Calculations on an O atom (bonded to 2 Ga and 1 Zn; 2.87 Å from the defect) at an O vacancy holding one H (charge -1; as H on metal; the missing O was bonded to 2 In and 2 Zn; nearest metals In at 1.7 Å, Zn at 1.8 Å, In at 2.1 Å, Zn at 2.3 Å and Ga at 3.4 Å) in InGaZnO4 in a low-density amorphous state at 5.24 g/cm³ with LAK on r2SCAN geometries (remark: such values missed their lab check; a learned potential made the glass; it may ionize in a larger cell; metals trap two of the electrons, and in HSE06 such forms are almost never as stable as charge +1) yield an electric quadrupole coupling constant C_Q of the O-17 nucleus of 4.67 MHz.
Calculations on the gas-phase dissociative electron attachment e⁻ + Si(nPr)(OMe)2 → Si(OMe)2 + nPr⁻ with B2GP-PLYP-D3(BJ)//ωB97X-D3(BJ) (remark: not checked against measurements) yield a thermochemical onset at 0 K of 1.67 eV.
Calculations on As on N's site in beta-Si3N4 [P63/m] (6h N site, charge +2, As relaxed off the site, like an interstitial beside a vacancy, no free-carrier scattering, 1e20 defects/cm³, averaged over directions) with r2SCAN + T-matrix and Boltzmann transport (remark: this method missed its lab check on dopants that give free carriers; the defect's scattering is probably a little low; this method makes the pure crystal's conductivity far too high) yield a 300 K thermal resistivity rise due to defects of 13 m K/kW.
Calculations on the reaction Ru(PhEt)(Et-chd·H)* + H2 → RuH(PhEt)* + Et-chd·H2 on TiO2 (amorphous, 4.1 OH/nm²) with the adsorbate from O-H* + Ru(PhEt)(Et-chd) → O-Ru(PhEt)(Et-chd·H)* (lateral cell area 1.46 nm², under 10 Pa of gas) with transition-state theory on r2SCAN+rVV10 (remark: not checked against measurements; a higher saddle may lie on the way; a lower path may exist; one patch of a glass that a learned potential made; the precursor's own reaction is doubtful; the saddle may be that of another motion; with estimated vibrations) yield a log10 of the prefactor of the reaction from the adsorbed state in s⁻¹ at 250 °C of 11.6 and a log10 of the surface reaction rate constant relative to the adsorbed state, k in s⁻¹, T = 250 °C of -1.5.
Calculations on B27 titanium monosilicide (r2SCAN-optimized geometry with lattice parameters b < c < a) with HSE06 + Boltzmann transport with a constant mean free path (remark: not checked against measurements) yield an orbital MR (B ⊥ I, Bλ = 100 T nm, three-axis average) of 5.1 %, an orbital MR (B ⊥ I, Bλ = 1000 T nm, three-axis average) of 150 %, an orbital magnetoresistance with field parallel to current (average of three axes, B times mean free path = 100 T nm) of 2.2 % and an orbital magnetoresistance with field parallel to current (average of three axes, B times mean free path = 1000 T nm) of 39 %.
Calculations on the (201) surface of cobalt monosilicide [P213] (outer planes as cut: Si/Co/Co/Co at depths of 0.0/0.2/0.3/0.8 Å) with RPBE//rev-vdW-DF2 (remark: not checked against measurements) yield an E_vac − E_F of 4.5 eV. Experimentally, CoSi (P213) has a work function of 4.87 eV (polycrystal).
Calculations on the isolated neutral Pb–Bi diatomic system (lowest electronic state found, head-on collision, vs. center-of-mass energy) with scalar-relativistic PBE0 (remark: not checked against measurements; lacks spin-orbit coupling, which matters here) yield a r_min(E = 1 eV) of 2.164 Å, a r_min(E = 3 eV) of 2.061 Å, a r_min(E = 10 eV) of 1.865 Å, a r_min(E = 30 eV) of 1.629 Å and a r_min(E = 100 eV) of 1.346 Å.
With r2SCAN meta-GGA, we obtain for charge-compensated Mg-doped tetragonal ZrO2 (P42/nmc) with Mg on 6.25% of cation sites and vacancies on 3.12% of O sites (on a (111) polar-phase template at -2% epitaxial strain, in its own energetically favored orientation, one Zr30Mg2O62 quasirandom configuration) (remark: not checked against measurements) a smallest pseudocubic lattice constant of 5.087 Å, a middle pseudocubic lattice parameter of 5.095 Å and a largest pseudocubic lattice parameter of 5.175 Å.
Calculations on the reaction B-O + H2O → B-OH + H-O of one molecule with one B-O bond in borophosphosilicate glass with a 3:2:14 molar ratio of boron to phosphorus to silicon (model composition Si28B6P4O75) (for the bond that gave the lowest TS in the search) with r2SCAN on r2SCAN+rVV10 geometries (remark: barely checked against measurements; the glass is a bond-switching model; probably about 0.2 eV too low, to judge by coupled cluster on molecules) yield an E_TS − E(lowest state of the molecule beside the bond) of 0.83 eV.
Calculations on an unsupported 1.89-nm-thick nanosheet with (111) faces, made of scandium trialuminide [Pm-3m] (8 atomic layers thick, top surface covered by an ordered fluorine overlayer at 3.5 atoms nm⁻²) with PBEsol on rescaled r2SCAN geometries yield a density of states at the Fermi energy per conductor atom of 0.357 states/(eV atom).
With r2SCAN with HSE06 band edges, we obtain for As_O in dysprosium oxide [Ia-3] (remark: such peaks were too low in GaN; this method missed its lab check on levels) a luminescence band maximum for radiative capture of a hole by the defect with charge -1 of 2.43 eV.
With B2GP-PLYP-D3(BJ)//ωB97X-D3(BJ), we obtain for the gas-phase dissociative ionization e⁻ + Ta(OMe)4 → Ta(OMe)3 + OCH3⁺ (rearranged) + 2 e⁻ (remark: not checked against measurements) a thermochemical onset at 0 K of 11.01 eV.